Compound & Functional & Hirshfeld charge on the Rh in the first reactant [e] & Cl-Cl distance (reacting bond in the second reactant) [Å] & Cl-Cl Mayer bond order (reacting bond in the second reactant) & Hirshfeld charge on the Cl at the reaction site in the second reactant [e] \\
\hline
gas-phase oxidative addition Rh(EtCp) + Cl2 → Rh(EtCp)Cl2 & ωB97X-D3(BJ) & 0.23 & 1.98 & 1.10 & 0 \\